Simulation summary

* LaAg$_{2}$Ti$_{2}$NbO$_{9}$ (space group Fmmm): r2SCANh ΔH$_{f}$ -2.73 eV atom⁻¹
* Cu$_{3}$SnO$_{4}$ (space group C2/m): r2SCAN+U ΔH$_{f}$ -1.13 eV atom⁻¹
* Na$_{2}$LaTcO$_{6}$ (space group P2$_{1}$): r2SCAN calculated Kane energy E$_{P}$ of the lowest direct interband transition 0.01 eV
* Cu3SnP7 (space group P21/m): r2SCAN ΔH$_{f}$ -0.15 eV atom⁻¹
* La$_{3}$RuN$_{4}$S (space group Pnma): r2SCAN magnetic moment per atom 0.00 μ_B/atom
* Ca$_{4}$CoHf$_{5}$Ti$_{5}$TaO$_{28}$ (space group P1): DD-r2SCANH with spin-orbit coupling calculated E$_{g}$ 4.93 eV
* Zn$_{3}$Be$_{2}$S$_{5}$ (space group I$\bar{4}$m2): HSE06 calculated E$_{g}$ 3.88 eV
* SiO$_{2}$ (space group C2/m), temperature: 300: Boltzmann equation in PET-MAD, on a structure that the potential relaxed and DFT didn't mean phonon thermal conductivity κ$_{ph}$ at 300 K from the Peierls-Boltzmann equation with a learned interatomic potential 4.42 W m⁻¹ K⁻¹, BTE-calculated κ$_{latt}$ in the direction of easiest heat flow at 300 K (ML interatomic potential) 5.94 W m⁻¹ K⁻¹, lattice thermal conductivity along the least conductive direction at 300 K (BTE, machine-learned potential) 3.16 W m⁻¹ K⁻¹, MLIP-based Boltzmann-transport lattice thermal conductivity anisotropy (highest/lowest direction) at 300 K 1.88, Tr(κ$_{L}$)/3 of the isotope-pure crystal at 300 K from the phonon Boltzmann equation with an ML interatomic potential 4.43 W m⁻¹ K⁻¹, mean frequency-normalised phonon linewidth at 300 K from MLIP-based Boltzmann transport 1.60 %; vs expt.: SiO2 (amorphous, fused silica): thermal conductivity = 1.4 W/(m K) (bulk)
* Cd$_{2}$ZnAsI$_{3}$ (space group Pm): derived from AMSET without the carriers' screening of phonons (r2SCAN's bands fitted to HSE06's, with spin-orbit coupling), and from the phonons' Boltzmann equation (r2SCAN+rVV10) peak n-type ZT at 600 K with the lattice thermal conductivity scaled from 300 K 0.37
* Hg$_{2}$As$_{3}$P (space group P2$_{1}$): r2SCAN ΔH$_{f}$ 0.03 eV atom⁻¹
* Co$_{3}$FeO$_{4}$ (space group Pm$\bar{3}$m): r2SCAN V/N 9.5 A^3/atom
* Nb$_{2}$B (space group Cmcm): r2SCAN V/N 13.7 A^3/atom
* AgBiS$_{2}$ (space group C2/c): r2SCAN mass density 6.70 g/cc, formation energy with respect to competing phases 10 meV atom⁻¹, cohesion energy 3.07 eV atom⁻¹; vs expt.: AgBiS2 (matildite, P-3m1): density = 6.9 g/cm³
* half-Heusler FeZrTe: r2SCAN magnetic moment per atom 0.00 μ_B/atom
* Na3LaTa4O12 (space group Im-3): r2SCAN r2SCAN electron-phonon resistivity at 300 K in the lowest-resistivity direction 23.36 uOhm cm, resistivity anisotropy ρ$_{max}$/ρ$_{min}$ (r2SCAN) 1.00, phonon-limited resistivity at 77 K from the Ziman formula (r2SCAN) 1.99 uOhm cm, phonon-limited temperature coefficient of resistivity α (r2SCAN, 300 K) 0.464 % per K, Drude relaxation time at 300 K (r2SCAN) 18.2 fs, r2SCAN plasma frequency 3.39 eV
* SrCaNi$_{2}$H$_{6}$ (space group P4/mmm): r2SCAN V/N 9.2 A^3/atom